Formula	Space group	System	Method	Remark	Result
NH2/NH-terminated amorphous Si3N4 (4.3 NH2/nm², 4.3 NH/nm²)	-	reaction [C11H19O2]* + HfCp(NMe2)3 → NMe2* + [C11H19O2]Hf(C5H5)(NMe2)2 (HfCp(NMe2)3 = (cyclopentadienyl)tris(dimethylamido)hafnium) at a full inhibitor layer of 2,2,6,6-tetramethyl-3,5-heptanedione (enol) (bound by Hthd + NH2* → C11H19O2* + NH3; 1.7 per nm²), supercell area 1.16 nm², p_gas = 10 Pa	transition-state theory on HSE06-D3(BJ)//r2SCAN+rVV10	not checked against measurements; from a constrained structure, not a true saddle; its edge-sharing tetrahedra may be unusually reactive; one patch of a glass that a learned potential made; the final products' energy is unknown; the slab has a lower form; with estimated vibrations	lg(r_net / s⁻¹) per site, competing pathways excluded, T = 150 °C -89.7; lg(r_net / s⁻¹) per site, competing pathways excluded, T = 250 °C -73.4; lg(r_net / s⁻¹) per site, competing pathways excluded, T = 350 °C -62.3
loss of F⁻ from PtF2 on gas-phase electron attachment to leave neutral PtF	-	-	r2SCAN-D4//ωB97X-D3(BJ)	not checked against measurements	thermochemical threshold E_th(0 K) 1.81 eV
bare a-InGaZnO4	-	surface Zn atom (bonded to 3 O, and to C and Zn of the adsorbate; 1.4 Å below the adsorbate-free surface's top heavy atom) beside intact adsorbed ZnEt2, adsorbed at a surface density of 0.86 × 10¹⁴ per cm²	HSE06 ΔSCF on r2SCAN+rVV10 geometries	its lab check passed, but had no case like this; one small patch, and a learned potential made the glass; its calibration, in a metal, may not carry over; at best metastable, as a reacted form is lower	Zn 2p3/2 binding energy (referenced to the vacuum level of the adsorbate-free surface, calibrated to one measured line) 1027.51 eV
Ir(111) surface with a 1/4 ML (2×2) oxygen overlayer in fcc hollow sites	-	F atom (in CF; bonded to C) of reacted CF2 (split into CF (on Ir and O) and F (on Ir)), adsorbed at a surface density of 0.98 × 10¹⁴ per cm²	r2SCAN+rVV10	other products may be lower	length of the F–C bond 1.32 Å; z coordinate relative to the highest non-hydrogen atom of the slab without adsorbate 1.8 Å
bare W(110)	-	surface W atom (bonded to H and 10 W; level with the adsorbate-free surface's top heavy atom; one of 2 alike) beside the adsorbed product of the step SiH4 → SiH3* + H*, coverage 0.88 per nm²	r2SCAN ΔSCF on r2SCAN+rVV10 geometries	its lab check passed, but had no case like this; the product may have lower forms	W 4f7/2 binding energy (referenced to the Fermi level, calibrated to one measured line) 31.22 eV; ΔE_B(W 4f7/2) relative to the substrate line -0.17 eV; W 4f7/2 XPS shift due to initial-state effects, measured from the substrate's own peak -0.03 eV; core-hole screening contribution to the W 4f7/2 BE shift relative to the substrate signal -0.14 eV
the gas-phase reaction SiH3(NSi2H6) + H2O → SiH3(OH) + disilazane	-	NSi2H6: disilylamido	r2SCAN-D4//PBE0-D3(BJ)	not checked against measurements	298 K reaction enthalpy -25.4 kJ/mol
aluminum (110) surface, bare before adsorption, with 26.7 × 10¹⁴ F atoms/cm² adsorbed	-	surface unit cell of 0.90 nm²	rev-vdW-DF2//r2SCAN+rVV10	a rebuilt layer, which a real surface needn't reach; r2SCAN+rVV10 missed its lab check on level shifts	work function 3.46 eV; work-function difference, modified minus unmodified surface -0.80 eV
a shorted capacitor of wurtzite Al0.67Sc0.33N (0001) between Mo(110) electrodes	-	8 cation planes thick, ordered alloy with zigzag chains of the rarer cation, bcc Mo strained to fit the film, abrupt single-domain model, with 1 N added for each outermost cation at its top interface, polarized toward the top interface	r2SCAN+rVV10	not checked against measurements	out-of-plane electric field in the film (negative when opposite to the polarization) 5.3 MV/cm
amorphous In-Ga-Zn-O (In:Ga:Zn = 1:3:2)	-	O atom (bonded to 1 In, 1 Ga and 1 Zn; 3.40 Å from the defect) at an O vacancy holding one H (charge +1; as H on metal; the missing O was bonded to 2 In, 1 Ga and 1 Zn; nearest metals Ga at 1.7 Å, In at 2.1 Å, In at 2.6 Å, Zn at 2.6 Å and Ga at 3.7 Å)	HSE06 on r2SCAN geometries	such values missed their lab check; a learned potential made the glass	NQCC C_Q for ¹⁷O 5.14 MHz
polar o-phase (Pca21) ZrO2 (101) film with 8 layers of metal ions and vacuum on both sides	-	polar axis [001], coverage of 4 H2O per 37 Å² on each face, with 1 H⁺ per 37 Å² shifted from the positive face to the negative face	r2SCAN on r2SCAN+rVV10 geometries	not checked against measurements; some molecules are loosely bound and turn easily; sensitive to the arrangement of H	vacuum level on the side the polarization points toward minus that on the opposite side 1.29 eV
platinum	#225	shear displacement of 1/2[110] across the (001) slip plane	LDA on r2SCAN geometries	not checked against measurements	γ_usf with in-plane atomic positions held fixed and relaxation along the plane normal 639 mJ/m²
silicon	-	Y_{i} defect, charge +1, spin 1, about C3v symmetry, nucleus: Si with 4 Si at 2.34 to 2.36 Å, 4.55 Å from the atom with the most spin, mean of 6 alike	r2SCAN on HSE06 geometries	the ground state is unsure; the isotropic part lacks core polarization	Si-29 contact hyperfine constant -12.3 MHz; ²⁹Si anisotropic HFCC A_aniso (A∥ = A_iso + 2A_aniso) -0.04 MHz
adsorbate-free Cu(111)	-	C atom (bonded to H, C and N; 3.0 Å above the adsorbate-free surface's top heavy atom) of intact adsorbed imidazole, adsorbed at a surface density of 1.14 × 10¹⁴ per cm²	r2SCAN ΔSCF on r2SCAN+rVV10 geometries	its lab check passed, but had no case like this; the hole is probably overscreened in this small cell	C 1s binding energy (referenced to the Fermi level, calibrated to one measured line) 285.84 eV
Ni2Al3	#164	O_{i} defect	r2SCAN	another form has nearly the same energy	relaxation volume in a 180-site supercell 6.3 Å³; nearest defect atom–Al distance 1.84 Å; Bader net charge of the oxygen atom forming the defect -1.76 e
amorphous In-Ga-Zn-O (In:Ga:Zn = 2:2:1)	-	O atom (bonded to 1 Ga and 2 Zn; 2.49 Å from the defect) at interstitial H (charge -1; as H on metal; nearest metals Ga at 1.7 Å, Zn at 1.8 Å, Zn at 2.7 Å, Ga at 3.0 Å and Ga at 3.1 Å)	HSE06 on r2SCAN geometries	such values missed their lab check; a learned potential made the glass; usually not the lowest form at this charge	NQCC C_Q for ¹⁷O 4.44 MHz
Cp/Mo(110)	-	1.75 nm² surface supercell	rev-vdW-DF2	not checked against measurements; a forced packing, past saturation	average formation energy per adsorbed species at 4.6 per square nanometre, relative to CH4 and H2 in the gas phase 4.59 eV
gas-phase dissociation HfEt(NMe2)2⁺ (rearranged) → HfEt(NMe2) + NMe2⁺	-	-	ωB97M-V//ωB97X-D3(BJ)	not checked against measurements; the spin-orbit correction may lower a closed shell slightly too much; a ground state's spin is unsure; the ion is taken intact, though it has a lower isomer	D(0 K) 7.32 eV
alpha-quartz silica	-	Ce_{Si} defect	HSE06	less sure for a partly filled d or f shell; the carriers may be the host's own; a charge may not be stable; the host's gap may be too narrow; not checked against measurements	transition level ε(2+/0) measured down from the CBM 7.12 eV
a 3-atom Zn cluster on bare monoclinic HfO2(-111)	-	unreacted with the surface	rev-vdW-DF2	the same calculation in r2SCAN+rVV10 missed its lab check	energy of the heaped or upright form less the flat-lying form 0.24 eV
NH3/CoSi2(111) adlayer system with Si termination	-	1.12 nm² surface supercell	r2SCAN+rVV10//rev-vdW-DF2	not checked against measurements	average adsorption energy per adsorbate at a coverage of 0.9 nm⁻² (negative if bound) -1.08 eV; average adsorption energy per adsorbate at a coverage of 3.6 nm⁻² (negative if bound) -0.65 eV
amorphous Al2O3 surface bearing 7.2 OH groups per nm²	-	bis(ethylcyclopentadienyl)ruthenium adsorbed on a full inhibitor layer of acetic acid (bound by AcOH + OH* → C2H3O2* + H2O; 5.4 per nm²), less one molecule per cell,, supercell area 1.11 nm², p_gas = 10 Pa	transition-state theory on optB88-vdW//r2SCAN+rVV10	not checked against measurements; one patch of a glass that a learned potential made; the reference layer relaxed to a lower form; the slab has a lower form; with estimated vibrations	log10 θ_eq of the intact molecule at 250 °C, neglecting reactions -4.0
gas-phase ion-pair formation e⁻ + Ta(NEt)Cl3 → Ta(NEt)Cl2⁺ + Cl⁻ + e⁻	-	-	PBE0-D3(BJ)//ωB97X-D3(BJ)	not checked against measurements	thermochemical threshold E_th(0 K) 9.08 eV
gaseous Al(OAc)2⁻	-	singlet, rearranged, anion of: bis(acetato)aluminium	ωB97X-D3(BJ)	-	shortest Al–O interatomic distance 1.841 Å
reaction 3 Mo(CO)6(g) + 2 SiH2Cl2(g) → Mo3Si(s) + SiCl4(g) + 18 CO(g) + 2 H2(g)	-	-	r2SCAN+rVV10//rev-vdW-DF2	this method missed its lab check, putting depositions too far uphill	reaction energy from total electronic energies 14.24 eV; reaction free energy ΔG(T = 200 °C, p_i = 1 bar for each gas) 2.62 eV; reaction free energy ΔG(T = 300 °C, p_i = 1 bar for each gas) 0.42 eV; reaction free energy ΔG(T = 400 °C, p_i = 1 bar for each gas) -1.75 eV